DFT results

compound & space group & functional & result & measured \\
\hline
SrLa2Ta2N6 & I4/mmm & r2SCAN & gap slope with pressure -3.4 meV/GPa; calculated gap slope with log volume 0.47 eV; calculated least direct gap slope with log volume 0.52 eV; hydrostatic bulk modulus 138 GPa & - \\
Sr3TaAs3O & Pnma & r2SCAN+rVV10 & gap slope with pressure -16.6 meV/GPa; calculated gap slope with log volume 0.82 eV; calculated least direct gap slope with log volume 0.93 eV; hydrostatic bulk modulus 49.1 GPa & - \\
RbCeS2 & R-3m & r2SCAN+rVV10 & gap slope with pressure -103 meV/GPa; calculated gap slope with log volume 4.41 eV; calculated least direct gap slope with log volume 4.35 eV; log moment slope with log volume 0.08; hydrostatic bulk modulus 42.6 GPa & - \\
Cs2S5 & P212121 & r2SCAN+rVV10 & gap slope with pressure -46.7 meV/GPa; calculated gap slope with log volume 0.66 eV; calculated least direct gap slope with log volume 0.67 eV; hydrostatic bulk modulus 14.1 GPa & - \\
P & P2/m & r2SCAN+rVV10 & gap slope with pressure -147 meV/GPa; calculated gap slope with log volume 3.49 eV; calculated least direct gap slope with log volume 3.27 eV; hydrostatic bulk modulus 23.8 GPa & P (red): bulk modulus = 10.9 GPa (298 K) \\
C10H10BrClN2OS & P-1 & r2SCAN+rVV10 & gap slope with pressure -117 meV/GPa; calculated gap slope with log volume 1.48 eV; calculated least direct gap slope with log volume 1.38 eV; hydrostatic bulk modulus 12.6 GPa & - \\
Ag2HgGeTeS3 & Cm & r2SCAN+rVV10 & gap slope with pressure 43.2 meV/GPa; calculated gap slope with log volume -2.09 eV; calculated least direct gap slope with log volume -1.81 eV; hydrostatic bulk modulus 48.4 GPa & - \\
Cu2CdGeTeS3 & Cm & r2SCAN & gap slope with pressure 51.9 meV/GPa; calculated gap slope with log volume -3.56 eV; calculated least direct gap slope with log volume -3.56 eV; hydrostatic bulk modulus 68.5 GPa & - \\